At the DFT (r2SCAN) level, interstitial H in the Σ9 (221)[1-10] symmetric tilt GB of CsCl-structure NiAl (A = 0.74 nm² per solute) (remark: not checked against measurements) shows a segregation energy from an interstitial site in bulk NiAl (negative if bound) (most stable site) of -0.57 eV.